formula	case	functional	remark	result
β-Si3N4(0001) surface with 6.0 OH/nm² and 6.0 NH/nm²	reaction O-H* + Si2Cl6 → O-Si(SiCl3)Cl2* + HCl (first ligand exchange; SiCl3 = trichlorosilyl), 1.50 nm² cell	r2SCAN+rVV10	not checked against measurements; a more strongly bound state lies off this path; the gas binds more strongly elsewhere, from where a barrier would be higher	adsorption energy E_ads of the reactant (negative = exothermic) -0.46 eV
α-cristobalite SiO2(101) with 4.9 single Si-OH groups per nm²	reaction O-Co(MeCp)* + H2O → O-Co(OH)* + MeCpH (co-reactant's ligand exchange; following O-H* + Co(MeCp)2 → O-Co(MeCp)* + MeCpH; the grafted Co is bonded to one O and one OH of the surface), 1.63 nm² cell	RPBE//r2SCAN+rVV10	not checked against measurements; the reference surface relaxed to a lower form	E_ads before reaction (negative = bound) -0.68 eV; energy of the separated products relative to the separated reactants 0.25 eV; reaction energy at the most stable site found, from separated reactants to separated products 0.31 eV; energy of the adsorbed products relative to the separated reactants, before desorption 0.01 eV; desorption energy E_des (gaseous product) 0.25 eV
(100) germanium with a 2×1 dimer reconstruction and every dimer atom singly Br-terminated	etch step H(g) → H (on the site's neighbour Ge), with the surface's Ge-Ge parted (the first reaction of H• near the Ge-Ge back bond of (*Ge)2(*GeBr)GeBr), 1.28 nm² cell	HSE06-D3(BJ)//r2SCAN+rVV10 with a ωB97M-V cluster correction	not checked against measurements	adsorption energy E_ads before reaction (negative = exothermic) -0.03 eV; energy of the product state with respect to the non-interacting reactants -1.05 eV
hydroxylated α-Al2O3(0001) surface (15.3 bridging OH nm⁻²)	reaction Fe(CO)5 → Fe(CO)4* + CO (neutral ligand's displacement), 1.37 nm² cell	ωB97M-V//r2SCAN+rVV10	not checked against measurements	E_ads before reaction (negative = bound) -0.64 eV; energy of the separated products relative to the separated reactants 0.48 eV; energy of the adsorbed products relative to the separated reactants, before desorption 0.25 eV; desorption energy E_des (gaseous product) 0.23 eV
Si(100)-(2×1) surface with every surface dimer terminated by one F per atom	etch step (*Si)SiF3 + Br(g) → *Si• + SiBrF3(g) (Br• breaking the last Si-Si back bond; once the site has reacted with 2 F2), 1.18 nm² cell	RPBE//r2SCAN+rVV10	not checked against measurements; without the halogen atom's spin-orbit coupling	E_ads before reaction (negative = bound) 0.06 eV; ΔE (separated reactants → separated products) -2.49 eV
hydroxylated bixbyite In2O3(111), with 3.4 bridging OH per nm²	reaction OH* + phenol → OPh* + H2O (surface group's replacement), 1.78 nm² cell	r2SCAN+rVV10	not checked against measurements	E_ads before reaction (negative = bound) -1.58 eV; reaction energy at the most stable site found, from separated reactants to separated products -0.78 eV
hydroxylated monoclinic HfO2(-111), with 2.3 terminal OH and 2.3 bridging OH per nm²	reaction O-Zr(NMe2)3* + H2O → O-Zr(NMe2)2(OH)* + HNMe2 (co-reactant's ligand exchange; following O-H* + Zr(NMe2)4 → O-Zr(NMe2)3* + HNMe2; the grafted Zr is bonded to two O of the surface), 1.31 nm² cell	r2SCAN+rVV10	not checked against measurements	E_ads before reaction (negative = bound) -1.36 eV; energy of the separated products relative to the separated reactants -0.71 eV; energy of the adsorbed products relative to the separated reactants, before desorption -1.22 eV; desorption energy E_des (gaseous product) 0.52 eV